Ru(101̄5)-adsorbed SiH₂N(C(CH₃)(NCH₃))(CH₃) was studied in rev-vdW-DF2 (remark: some starts fell apart, so it may be short-lived), where its shortest interfacial N–Ru bond, adsorbate N to surface Ru equals 2.11 Å, its shortest interfacial C–Ru bond, adsorbate C to surface Ru equals 2.12 Å, its shortest interfacial Si–Ru bond, adsorbate Si to surface Ru equals 2.37 Å, its shortest interfacial H–Ru bond, adsorbate H to surface Ru equals 1.73 Å, its longest C-N bond length in the adsorbate equals 1.48 Å and its intramolecular C–C bond length of the adsorbed species equals 1.51 Å.